Simulation summary

According to r²SCAN, the (010) surface of CsSeO2F [Pnma] (remark: about 0.7 eV less on a face of like energy) has an ionization potential (semilocal DFT) of 6.59 eV and a semi-local DFT electron affinity (EA) of 3.45 eV.